Simulation summary

When tetragonal BaNiSnGe2 (I4mm, No. 107) is calculated with DFT-r2SCAN, the bulk elastic modulus is 70 GPa.
We ran DFT-r2SCAN on Ca4RhCu (C2/c) and found that its bulk elastic modulus is 32 GPa.